DFT results

| Crystal | Symmetry | System | experiment | Functional | Remark | Result |
|---|---|---|---|---|---|---|
| Na2PtS2 | Cmc21 | - | - | r2SCAN+rVV10 | - | atomic volume 19.6 A^3/atom |
| trigonal TaPt2Se6 | P-3m1 | Bi_Ta, 1 out of 4 | - | r2SCAN+D3(BJ) | - | a 3.714 angstrom; lattice constant c 16.84 angstrom; average nearest-neighbor distance at the 6-coordinate dopant site 2.804 angstrom; lattice volume change on a per-atom basis 1.346 % |
| tetragonal HfRu2Si2 | I4/mmm | - | - | r2SCAN+SOC | - | DOS near EF (about ±0.4 eV) 0.357 states/eV per atom |
| tetragonal NbW5Mo4(1 0 1) surface | P4/mmm | thickness t = 12.4 Å | - | r²SCAN | - | DOS near EF (about ±0.2 eV) 0.719 states/eV per atom |
| Y5Zn | P4/mmm | - | - | PET-OMAD-S (machine-learned potential) | without LO-TO splitting | highest Γ-point phonon frequency 144 cm-1 |
| tetragonal IrNi3CuAl5(1 1 0) surface | P4mm | thickness t = 6.2 Å | - | r²SCAN | - | computed bandgap energy 0.00 eV |
| NiAlSn | F-43m | neutral Sn vacancy, 24-atom cell | - | r²SCAN | - | DOS near EF (about ±0.4 eV) 0.386 states/eV per atom |
| shandite-type Pd3Tl2S2 | - | Ge_Tl (8-fold site), 1 out of 8 | - | r²SCAN | - | DOS near EF (about ±0.4 eV) 0.503 states/eV per atom |
| WRuO4 | Cmmm | - | - | revTPSS | - | DOS near EF (about ±0.4 eV) 0.450 states/eV per atom |
| orthorhombic ruthenium diboride(1 0 0) surface | - | thickness t = 8.6 Å | - | MACE-MPA-0 (machine-learned potential) | - | surface energy γ 2.39 J/m^2 |
| cubic HfTiNi4 | F-43m | - | - | r²SCAN | - | DOS near EF (about ±0.4 eV) 1.019 states/eV per atom |
| trigonal Ca2MgCu2 | P-3m1 | - | - | AM05 | - | DOS near EF (about ±0.4 eV) 0.677 states/eV per atom |
| orthorhombic IrCoRhAl4 | Amm2 | - | - | HSE | - | computed bandgap energy 0.00 eV |
| AgAu3In8 | P422 | - | - | SG4 | - | ΔEf -0.15 eV/atom |
| Na2BaSiSe4 | I-42m | (100) surface, 7.4 Å film | - | GGA-PBEsol | - | E_vac − E_CBM 3.52 eV |
| hexagonal TaRh3(0001) surface | P6_3/mmc | thickness t = 4.4 Å | - | r²SCAN | - | mean NN distance 2.523 angstrom; slab thickness between the outermost nuclei 2.162 angstrom; minimum interatomic distance 2.523 angstrom |
| monoclinic Ba2Ca3Ag2(1 1 0) surface | C2/m | thickness t = 8.4 Å | - | rev-vdW-DF2 | - | surface energy γ 0.56 J/m^2 |
| Ti3Ta4SiC4 | P3m1 | Hf substituting for Ta (site 1 of 4), 1 in 16 | - | r²SCAN | - | a 3.096 angstrom; lattice constant c 18.76 angstrom; average nearest-neighbor distance at the 12-coordinate dopant site 3.077 angstrom; lattice volume change on a per-atom basis 0.886 % |
| monoclinic SnGe2Si4 | Cm | - | - | HSE | - | computed largest eigenvalue gap in the neighborhood of the Fermi level 0.664 eV; computed highest occupied to lowest unoccupied eigenvalue gap 0.664 eV |
| rhombohedral β-CuCNS | - | Mn_Cu, 1 out of 8 | - | vdW-DF2 | - | total spin moment ms of the cell 3.996 μ_B; highest spin moment of any atom 3.355 μ_B |
| rhombohedral LaCuSO | R3m | - | LaCuSO (P4/nmm): density = 6.14 g/cm³ (measured density) | GGA-PBEsol | - | D_calc 4.718 g/cm3; mean NN distance 2.038 angstrom; mean nearest-neighbor distance dNN(O) 1.820 angstrom; mean nearest-neighbor distance dNN(S) 2.076 angstrom |
| Ca4N2ClI | R-3m | - | - | DFT-LDA | - | harmonic mean of the directional hole effective masses 0.524 m_e |
| monoclinic MgMnBi2S4Cl2 | C2/m | neutral H_i, periodic cell with 30 atoms | - | DFT-LDA | not the ground state | total spin moment ms of the cell 14 μ_B; highest spin moment of any atom 4.650 μ_B |
| TmCo2Ge2 | I4/mmm | - | - | PBEsol+SOC | - | DOS near EF (about ±0.2 eV) 2.160 states/eV per atom; highest spin moment of any atom 1.201 μ_B; maximum absolute local orbital moment 2.207 μ_B |